Simulation summary

At the r2SCAN level, Mg3Pt2Ga3 (space group Cmcm) shows a real part of the dielectric function at 633 nm of -16 and an Im(ε) at 633 nm of 15.

According to r2SCAN, strontium copper gold phosphide (Sr2CuAuP2) (space group No. 187) has a real part of the dielectric function at 633 nm of 20 and an Im(ε) at 633 nm of 7.2.

According to r2SCAN, lanthanum nickel copper germanide (La2NiCu3Ge4) (space group No. 115) has a real part of the dielectric function at 633 nm of -1.3 and an Im(ε) at 633 nm of 15.

According to r2SCAN, Yb4As2O (space group No. 139) has a real part of the dielectric function at 633 nm of 3.6 and an Im(ε) at 633 nm of 5.3.

According to r2SCAN, CmCr2B6 (space group No. 71) has a real part of the dielectric function at 633 nm of 0.55 and an Im(ε) at 633 nm of 17.

At the r2SCAN level, yttrium palladium phosphide (YPd4P2) (space group No. 65) shows a real part of the dielectric function at 633 nm of -3.9 and an Im(ε) at 633 nm of 15.

At the r2SCAN level, hafnium aluminum carbide (Hf4AlC3) (space group No. 194) shows a real part of the dielectric function at 633 nm of 6.3 and an Im(ε) at 633 nm of 20.

At the r²SCAN+rVV10 level, Ba7Bi2SbO2 (space group No. 139) shows a real part of the dielectric function at 633 nm of 9.6 and an Im(ε) at 633 nm of 4.5.

According to r2SCAN, strontium gold zinc silicide (Sr2Au4ZnSi3) (space group No. 115) has a real part of the dielectric function at 633 nm of -1.7 and an Im(ε) at 633 nm of 17.

At the r2SCAN level, calcium copper silicide (Ca2Cu5Si3) (space group No. 72) shows a real part of the dielectric function at 633 nm of -11 and an Im(ε) at 633 nm of 12.

According to r2SCAN, scandium germanide (Sc3Ge2) (space group No. 148) has a real part of the dielectric function at 633 nm of 3.1 and an Im(ε) at 633 nm of 18.

At the r2SCAN level, lanthanum palladium antimonide (LaPd2Sb2) (space group No. 139) shows a real part of the dielectric function at 633 nm of 1.7 and an Im(ε) at 633 nm of 17.

At the r2SCAN level, neptunium hexaboride (space group No. 221) shows a real part of the dielectric function at 633 nm of 1.7 and an Im(ε) at 633 nm of 14.

According to r²SCAN+rVV10, actinium iridium bromide (Ac4IrBr5) (space group No. 71) has a real part of the dielectric function at 633 nm of 5.0 and an Im(ε) at 633 nm of 2.9.

According to r2SCAN, intermetallic HfFePdAl (space group No. 216) has a real part of the dielectric function at 633 nm of 3.8 and an Im(ε) at 633 nm of 14.

According to r2SCAN, intermetallic Y2ScNi (space group No. 62) has a real part of the dielectric function at 633 nm of 0.05 and an Im(ε) at 633 nm of 17.

According to r2SCAN, niobium molybdenum tin silicide (Nb3Mo3SnSi) (space group No. 146) has a real part of the dielectric function at 633 nm of 7.3 and an Im(ε) at 633 nm of 34.

According to r2SCAN, holmium copper germanide (HoCuGe) (space group No. 194) has a real part of the dielectric function at 633 nm of -6.8 and an Im(ε) at 633 nm of 22.

At the r2SCAN level, Hf4SnGeN2 (space group No. 187) shows a real part of the dielectric function at 633 nm of -0.23 and an Im(ε) at 633 nm of 16.

At the r2SCAN level, intermetallic Au4InGaBi2 (space group No. 10) shows a real part of the dielectric function at 633 nm of -23 and an Im(ε) at 633 nm of 16.

At the r2SCAN level, calcium scandium platinum germanide (Ca2ScPt4Ge3) (space group No. 115) shows a real part of the dielectric function at 633 nm of 1.2 and an Im(ε) at 633 nm of 9.4.

According to r2SCAN, Sc3PtGa2AlGe2 (space group No. 38) has a real part of the dielectric function at 633 nm of 12 and an Im(ε) at 633 nm of 21.

At the r2SCAN level, praseodymium palladium antimonide (PrPdSb) (space group No. 194) shows a real part of the dielectric function at 633 nm of 1.2 and an Im(ε) at 633 nm of 19.

At the r2SCAN level, Ag6RhF8 (space group R-3m) shows a real part of the dielectric function at 633 nm of 3.5 and an Im(ε) at 633 nm of 1.8.